Calculated properties

Au5 Pt1 Sc6 (Immm, orthorhombic) was studied in r²SCAN, where its E_form equals -0.93 eV/atom.